First-principles data

compound & space group & functional & result \\
\hline
Sc$_{2}$Ga$_{3}$ & Immm & PBEsol & calculated band gap 0.00 eV \\
Nb2CoSb & P21/m & r2SCAN & net moment 0.35 μB per atom \\